Calculated properties

Formula, Symmetry, System, experiment, Method, Result
potassium silver palladium fluoride (KAgPdF6), P3m1, -, -, hybrid DFT (HSE06), calculated smallest direct gap 3.55 eV
Fe(OH)F2, I41/amd, -, -, r2SCAN+U, calculated smallest direct gap 2.97 eV
copper niobium sulfide (CuNbS3), Pnma, start: r²SCAN, -, G0W0@r2SCAN, minimum direct G0W0 band gap (r2SCAN starting point) 0.69 eV; lowest direct bandgap relative to the fundamental bandgap (one-shot GW from r2SCAN) 0.02 eV
KLaGeS4, P2_1, -, band gap = 3.4 eV (monoclinic), HISS, band gap calculated with HISS 3.86 eV; offset of the lowest direct gap above the band gap calculated with HISS 0.12 eV
K7Ni2Cl4F7, I4/mmm, -, -, DFT (r2SCAN), atomic volume 20.2 Å^3/atom
spinel ZFO, -, -, "formation enthalpy = -1171.6 kJ/mol, or -1.7347 eV/atom (298 K)", DFT (PBE), E_f -1.25 eV/atom
radium neodymium iron oxide (Ra2NdFeO5), P2_1/c, -, -, r2SCAN+U, O2 release energy 7.07 eV per molecule; mass loss as O2 in the first decomposition step 3.3 %
Th(PO4)I, Cmcm, -, -, r2SCAN+rVV10, calculated energy band gap 2.17 eV